a-InGaZnO4 (6.9 OH/nm²), band of the bend of OH bonded to Ga and Ti (the higher in wavenumber of 2 such; one mode per cell) at the reacting site after the step O-H* + TiCl4 → O-TiCl3* + HCl, 1.2 nm² supercell by DFT (PBEsol) (remark: not checked against measurements; one small patch, and a learned potential made the glass; the product may have lower forms; rough, from few k-points) -> IIR per cell (in-plane, x + y) 310 km/mol
α-cristobalite SiO2(101) with a single-silanol density of 4.9 nm⁻², band of the bend of OH bonded to La and Si (mixed with the bend of OH bonded to Si; Si-O stretch of OH bonded to Si; one mode per cell) at the reacting site before the step La-O-H* + HfCl4 → La-O-HfCl3* + HCl (earlier: LaCp3 binds at O-H and loses Cp as CpH, then H2O replaces the grafted group's Cp with OH, releasing CpH (twice)), 1.6 nm² supercell by DFT (PBEsol) (remark: not checked against measurements; other bonds also changed, which the equation doesn't show; rough, from few k-points) -> IIR per cell (in-plane, x + y) 25 km/mol
hydroxylated monoclinic HfO2(001) slab carrying 7.6 bridging OH groups per square nanometer, band of the antisymmetric Hf-O stretch of O bonded to two Hf and Mo (mixed with the Hf-O stretch of O bonded to two Hf and Mo; antisymmetric Mo-O stretch of O bonded to two Hf and Mo; the lower in wavenumber of 2 such; one mode per cell) at the reacting site after the step O-H* + O-MoO2Cl* → (O)2MoO2* + HCl (earlier: MoO2Cl2 binds at O-H and loses Cl as HCl), 1.1 nm² supercell by DFT (PBEsol) (remark: not checked against measurements; the product may have lower forms; less sure, as it couples to atoms that were held) -> infrared intensity per cell for polarization perpendicular to the surface 0.6 km/mol
hydroxylated α-Al2O3(0001), with 15.3 bridging OH per nm², band of the Mo-Cl stretch of Cl bonded to Mo (3 modes per cell) at the reacting site after the step O-H* + MoCl5 → O-MoCl4* + HCl, 1.4 nm² cell by r2SCAN+rVV10 (remark: not checked against measurements; the product may have lower forms; less sure, as it couples to atoms that were held) -> infrared intensity per cell for polarization perpendicular to the surface 29 km/mol
bare (110)-oriented Mo, band of the in-plane vibration of H bonded to three Mo (the higher in wavenumber of 2 such; one mode per cell) at the reacting site after the step AlHMe2 → AlMe2* + H*, 1.1 nm² supercell by DFT (PBEsol) (remark: not checked against measurements; the product may have lower forms) -> infrared intensity per cell for polarization perpendicular to the surface 0.1 km/mol
(110)-oriented silicon with hydrogen surface termination outside the reaction site, band of the bend of SiH bonded to Ge and two Si (4 modes per cell) at the reacting site after the step Si2H6(g) → Si2H5* + H* (at two bonded surface atoms (bare Si and bare Ge)), 1.3 nm² supercell by DFT (PBEsol) (remark: not checked against measurements; the product may have lower forms; rough, from few k-points) -> IIR per cell (in-plane, x + y) 1200 km/mol
NH2/NH-terminated amorphous Si3N4 (4.3 NH2/nm², 4.3 NH/nm²), band of the antisymmetric N-H stretch of NH2 bonded to Si (the higher in wavenumber of 2 such; one mode per cell) at the reacting site after the step N-H* + SiMe3(NMe2) → N-SiMe3* + HNMe2, 1.2 nm² supercell by r2SCAN+rVV10 (remark: not checked against measurements; one small patch, and a learned potential made the glass; the product may have lower forms) -> infrared intensity per cell for polarization perpendicular to the surface 1.9 km/mol
bare (111)-oriented Ir, band of the bend of CH bonded to two C, Ir and Pt (mixed with the C-C stretch of CH bonded to two C and Pt; wag of CH2 bonded to C and Ir; the 4th highest in wavenumber of 5 such; one mode per cell) at the reacting site after the step Pt(MeCp)Me3 → C9H15Pt* + H* (Pt(MeCp)Me3 dissociates at a C-H bond of the ring's methyl), 1.0 nm² supercell by rev-vdW-DF2 (remark: not checked against measurements; the product may have lower forms) -> infrared intensity per cell for polarization perpendicular to the surface 0.0 km/mol